| Compound | Symmetry | Case | Method | Remark | top zone-centre optical mode [cm-1] |
|---|---|---|---|---|---|
| AgBSe2 | Cc | at 4 GPa | PBEsol | without LO-TO splitting | 808 |